Calculated properties

Within HSE06, H_i close to the Si(111)–Si3N4 boundary (4.1 Å into Si from interface 2, 2 Si bonds at q = +1, 1 Si bonds at q = -1) (remark: one site in one model; its depth differs with its charge) is found to have a total spin magnetisation in charge state -1 of 0.00 μ_B, a shortest bond length of the H atom, to Si, charge state -1 of 1.745 Å and an IAO-based partial atomic charge on H at total charge -1 of -0.25 e.
Within r2SCAN, P on Si's site near the interface of SiO2 on Si(001) (model 3) (d = 1.5 Å from interface 2 into a-SiO2, local coordination 4 × O) (remark: one site in one model; includes a wider rearrangement of the stack; not converged with the cell's size; the same calculation in HSE06 missed its lab check) is found to have an effective correlation energy U_eff at charge state 0 of 0.04 eV.
Within HSE06 on r2SCAN geometries, Fd-3m diamond containing 2.8×10²¹ cm⁻³ of substitutional Sn (1.56% of all C sites) (periodic dopants in charge state q = 0, undoped lattice parameters from r2SCAN, w/o SOC) (remark: this method missed its lab check; other states lie between the host-like edges) is found to have a theoretical doping-induced band gap change between the host-like band edges of -0.576 eV.
A nearest-neighbor Al(Y)–Ge(Y) pair in cubic yttrium(III) oxide (space group Ia-3) (charge 0, spin 1/2, on the Y site with 6 O at a mean 2.28 Å and the Y site with 6 O at a mean 2.28 Å, about C1 symmetry, nucleus: O with 3 Y at 2.17 to 2.25 Å, 2.58 Å from the atom with the most spin) was studied in r2SCAN on HSE06 geometries (remark: this charge is never the stable one), where its ¹⁷O NQCC equals -2.01 MHz and its local spin population from Voronoi analysis equals 0.076 electrons.
Within HSE06, N on O's site in amorphous Ga-Zn oxide (Ga:Zn = 2:1) (at an O site originally bonded to Ga at 1.80 Å, Ga at 1.84 Å, Zn at 2.13 Å, Fermi level at the conduction band minimum, against ½N2 and ½O2) (remark: a learned potential made the glass; not checked against measurements, and a related check on crystals missed; a single hole may be bound too weakly; one site in one model; includes a lasting rearrangement of the glass) is found to have a charged-state formation energy (q = 0) of 4.33 eV.
Within rev-vdW-DF2, an ordered monolayer of the thiol C11H25NS (R-SH → RS* + ½ H2, R = 11-aminoundecyl) on pristine (111) facet of Pt (coverage 4.28 molecules nm⁻², 2 per surface cell) (remark: not checked against measurements) is found to have an energy of reaction per attached molecule starting from the unfunctionalised substrate and the gas (negative if downhill) of -2.49 eV, a reaction energy per unit area relative to the uncoated surface and gas-phase molecules (negative = favorable) of -10.7 eV/nm² and a substrate work function before coating of 5.99 eV.
Within r2SCAN on HSE06 geometries, a nearest-neighbor Se(Si)–O(i) pair in silicon (charge +1, spin 1/2, about Cs symmetry, nucleus: Si with 4 Si at 2.35 to 2.36 Å, 3.7 Å from the atom with the most spin, mean of 2 alike) (remark: probably depends on the cell's size) is found to have a local spin population from Voronoi analysis of 0.013 electrons.
the surface reaction O3_ads → O2_ads + O_ads on Rh(111) with 4.0 × 10¹⁴ cm⁻² of preadsorbed Cl (1.01 nm² surface supercell) was studied in RPBE//rev-vdW-DF2 (remark: a stray imaginary mode, so a lower structure may lie near; any barrier to entering the layer is left out; no saddle was found on the path), where its maximum energy along the proposed reaction path, relative to the gas-phase reactant equals -1.31 eV.
adsorbed NbBr5 on Si-terminated NbSi2(10-12) carrying 9.8 pre-adsorbed H per nm² (1.53 nm² surface supercell) was studied in optB88-vdW//rev-vdW-DF2 (remark: the same calculation in rev-vdW-DF2 missed its lab check on clean surfaces; the surface itself rearranges; the layer rearranges into a higher form than its reference, and a lower one may exist; it may split as it lands; an adsorbed state may be short-lived), where its weakening of adsorption relative to the clean surface (positive if weaker) equals 1.36 eV.
Within binary-encounter-Bethe (BEB) theory on Hartree-Fock orbitals with an ωB97M-V threshold, gaseous MgCp2 (name: bis(cyclopentadienyl)magnesium) (remark: this method missed its lab check) is found to have a total electron ionization (EI) cross-section maximum of 24.2 Å².
An In atom (bonded to 6 O; 3.97 Å from the defect) at interstitial H (charge -1; as H on metal; nearest metals Zn at 1.7 Å, Zn at 1.8 Å, Zn at 2.8 Å, Zn at 3.0 Å and In at 3.0 Å) in amorphous In-Ga-Zn oxide (In:Ga:Zn = 1:1:2) was studied in r2SCAN (remark: such values missed their lab check, which had only other elements; a learned potential made the glass; usually not the lowest form at this charge), where its ¹¹⁵In nuclear quadrupole coupling constant (C_Q) equals 253 MHz and its asymmetry η_Q of the quadrupole coupling tensor equals 0.32.
Ir on Au's site at the coherent twin boundary on (111) in Au (space group Fm-3m) was studied in r2SCAN (VASP) (remark: not checked against measurements), where its E_seg at the site nearest the fault plane, negative for binding equals 0.064 eV and its segregation energy at the lowest-energy site near the fault (negative = bound) equals 0.043 eV.